{"compound": "Bi4Ta2O11", "space_group": "P-1", "method": "Meep, on r²SCAN with the gap of HSE06", "flat-lens zone efficiency η under 532 nm illumination [%]": 52.7}
{"compound": "Zn2TiO4", "space_group": "P4322", "method": "Meep, on r²SCAN with the gap of HSE06", "flat-lens zone efficiency η under 532 nm illumination [%]": 35.6}
{"compound": "BaBi2O6", "space_group": "P-31m", "method": "Meep, on r²SCAN with the gap of HSE06", "flat-lens zone efficiency η under 532 nm illumination [%]": 28.8}
{"compound": "β-TeO3", "method": "Meep, on r²SCAN+rVV10 with the gap of HSE06", "flat-lens zone efficiency η under 532 nm illumination [%]": 34.7}
{"compound": "Nb2As4O11", "space_group": "P-1", "method": "Meep, on r²SCAN with the gap of HSE06", "flat-lens zone efficiency η under 532 nm illumination [%]": 35.1}
{"compound": "LiBS3", "space_group": "Pnma", "method": "Meep, on r²SCAN+rVV10 with the gap of HSE06", "flat-lens zone efficiency η under 532 nm illumination [%]": 53.5}
{"compound": "Ba4Nb2WO12", "space_group": "R3m", "method": "Meep, on r²SCAN with the gap of HSE06", "flat-lens zone efficiency η under 532 nm illumination [%]": 38.4}
{"compound": "ZnCl2", "space_group": "I-42d", "method": "Meep, on r²SCAN with the gap of HSE06", "flat-lens zone efficiency η under 532 nm illumination [%]": 14.1}
{"compound": "MgTeO4", "space_group": "P2/c", "method": "Meep, on r²SCAN with the gap of HSE06", "flat-lens zone efficiency η under 532 nm illumination [%]": 20.4}
{"compound": "Cs2In2(Te4O10)(TeO3)2", "space_group": "P-1", "method": "Meep, on r²SCAN with the gap of HSE06", "flat-lens zone efficiency η under 532 nm illumination [%]": 23.3}
{"compound": "K2Zr2O5", "space_group": "Pnna", "method": "Meep, on r²SCAN+rVV10 with the gap of HSE06", "flat-lens zone efficiency η under 532 nm illumination [%]": 20.9}
{"compound": "RbTl3(TeO3)2", "space_group": "P321", "method": "Meep, on r²SCAN with the gap of HSE06", "flat-lens zone efficiency η under 532 nm illumination [%]": 33.9}